strontium lanthanum iridium oxide SrLa₂IrO₆ (P2₁/c, #14), 193Ir Mössbauer resonance by r2SCAN → Ir IS vs. Ir metal -1.16 mm/s
silver gold gallium selenide AgAuGa₂Se₄ (I-4, #82) by HSE06 → theoretical E_g^dir 0.83 eV, theoretical band-gap energy (incl. SOC) 0.77 eV, theoretical minimum vertical band gap in the presence of SOC 0.77 eV
YAc(AsO₄)₂ (I-4, #82) by r2SCAN shifted to the HSE06 gap → n_⊥c (λ = 589 nm) 1.89, refractive index for 589 nm light polarised parallel to the c-axis 1.86
radium zinc oxide RaZn₂O₃ (I4/mmm, #139) by r2SCAN → Bader volume averaged over Ra sites 25.3 Å3, Bader volume averaged over Zn sites 9.3 Å3, Bader volume averaged over O sites 13.0 Å3
CsLiSnCl6 (P312) by r2SCAN+rVV10 → in-plane (ab) hole effective mass 6.6 m_e, effective mass of holes in the c direction 40 m_e
C₁₆H₁₀N₄O₄ (P-1, #2) by r2SCAN+rVV10 → electron effective mass m* 9.60 m_e
MgCrSF₅ (P-1, #2) by r2SCAN+U shifted to the HSE06 gap → long-wavelength index of refraction 1.80, high-frequency dielectric constant 3.26, refractive index at a wavelength of 589 nm 1.92, Δn (long-wavelength limit) 0.367, Δn(589 nm) 0.519, photon energy hν at the 1 per micron onset of direct absorption 3.04 eV
Sc(SeH)Se (Pmn2₁, #31) by r2SCAN+rVV10 shifted to the HSE06 gap → theoretical blueshift of the absorption onset from the bandgap 0.77 eV, photon energy hν at the 10 per micron onset of direct absorption 2.79 eV, absorption coefficient at 589 nm from direct transitions 0.00 per μm, ideal solar cell efficiency for a 0.5 μm thick absorber with direct absorption only 9.3 %